First-principles data

compound	space group	method	largest principal value of Z*(W) [e]
O4 W1 Zr1	I4₁/amd, #141	derived from Berry phases for the Born charges (r²SCAN+U)	4.99